DFT results

CuGa$_2$AsSe$_2$ (No. 119), temp. 300 K
functional: r2SCAN
lattice thermal conductivity within one 100 nm grain (a): 5.4 W/(m K)
lattice thermal conductivity within one 100 nm grain (b): 5.4 W/(m K)
lattice thermal conductivity within one 100 nm grain (c): 2.6 W/(m K)

SrAgP (P63/mmc), at 300 K
functional: r2SCAN
lattice thermal conductivity within one 100 nm grain (a): 3.2 W/(m K)
lattice thermal conductivity within one 100 nm grain (b): 3.2 W/(m K)
lattice thermal conductivity within one 100 nm grain (c): 2.5 W/(m K)

Li3VO4 (Pmn21), at 300 K
functional: r2SCAN
lattice thermal conductivity within one 100 nm grain (a): 11 W/(m K)
lattice thermal conductivity within one 100 nm grain (b): 7.7 W/(m K)
lattice thermal conductivity within one 100 nm grain (c): 13 W/(m K)

FeRuTe4 (P2/m), at 300 K
functional: r2SCAN
lattice thermal conductivity within one 100 nm grain (a): 9.8 W/(m K)
lattice thermal conductivity within one 100 nm grain (b): 11 W/(m K)
lattice thermal conductivity within one 100 nm grain (c): 8.7 W/(m K)

DyOF (R-3m), at 600 K
functional: r2SCAN
lattice thermal conductivity within one 100 nm grain (a): 3.2 W/(m K)
lattice thermal conductivity within one 100 nm grain (b): 3.2 W/(m K)
lattice thermal conductivity within one 100 nm grain (c): 2.2 W/(m K)

Na$_2$HPO$_4$·H$_2$O (No. 2), temp. 300 K
functional: r2SCAN
lattice thermal conductivity within one 100 nm grain (a): 1.4 W/(m K)
lattice thermal conductivity within one 100 nm grain (b): 1.9 W/(m K)
lattice thermal conductivity within one 100 nm grain (c): 1.5 W/(m K)

orthorhombic VPO$_4$ (No. 63), temp. 600 K
functional: r2SCAN+U
lattice thermal conductivity within one 100 nm grain (a): 9.2 W/(m K)
lattice thermal conductivity within one 100 nm grain (b): 6.3 W/(m K)
lattice thermal conductivity within one 100 nm grain (c): 6.5 W/(m K)

La$_3$LuBeS$_7$ (No. 173), temp. 300 K
functional: r2SCAN
lattice thermal conductivity within one 100 nm grain (a): 0.99 W/(m K)
lattice thermal conductivity within one 100 nm grain (b): 0.99 W/(m K)
lattice thermal conductivity within one 100 nm grain (c): 1.9 W/(m K)